Computed values

Q: What does GGA-PBE give for an ultrathin sheet of MoWSe3Te (in-plane uniaxial ε = +1.5%, ⊥ shortest lattice translation) (remark: doubtful)?
A: The EA is 4.07 eV.

Q: What does r²SCAN give for an ultrathin sheet of indium sulfide InS?
A: The EA is 4.52 eV.